First-principles data

Crystal & Space group & System & Method & Result \\
\hline
Rb2Ag2HfS4 & C222 & - & DFT-PBEsol & bulk modulus 27 GPa \\
Ti3WAl2 & P4/mmm & - & PET-OMat-S (machine-learned potential) & formation energy -0.3 eV per atom \\
CsKI2O6 & Pm & +0.75% biaxial strain in the (001) plane & HSE06+BSE & binding energy of the lowest direct exciton 0.795 eV; energy of the lowest bright exciton 3.496 eV; refractive index at 589 nm with excitons 1.926 \\
TlAgMnSnI6 & R3 & - & PBEsol+SOC & largest spin moment on one atom 4.319 μB; largest orbital moment on one atom, in size 0.029 μB \\